Compound; Symmetry; Method; ΔH_mix relative to InGaP₂ (I4̄2d) and InGaAs₂ (I4̄2d) [meV/atom]
In₂Ga₂AsP₃; C2; HSE06; 3.657